DFT results

At the optB88-vdW//rev-vdW-DF2 level, the reaction SiH4* + F* → SiH3* + HF* on Si-terminated tetragonal MoSi2(112) precovered with 9.7 F per nm² (1.24 nm² cell) (remark: not checked against measurements; the surface itself rearranges; may include a further rebuilding of the surface) shows a reaction energy (each species adsorbed separately) of 0.99 eV.